{"compound": "monoclinic HfO2", "space_group": "P21/c", "system": "Ir on Hf's site, charge 0, spin 1/2, about C1 symmetry, nucleus: Hf with 7 O at 2.05 to 2.29 Å, 3.35 Å from the atom with the most spin", "method": "DFT-HSE06", "remark": "hardly checked against measurements for such a metal; the isotropic part lacks core polarization", "principal ¹⁷⁷Hf hyperfine value (smallest in size) [MHz]": 11.1, "principal ¹⁷⁷Hf hyperfine value (middle in size) [MHz]": 11.3, "principal ¹⁷⁷Hf hyperfine value (largest in size) [MHz]": 13.6}